First-principles data

- CuZn2WO6 [P1]: r2SCAN+U atomic volume 10.9 Å³/atom
- Ca4Al3Si [Pmm2]: r2SCAN atomic volume 27.3 Å³/atom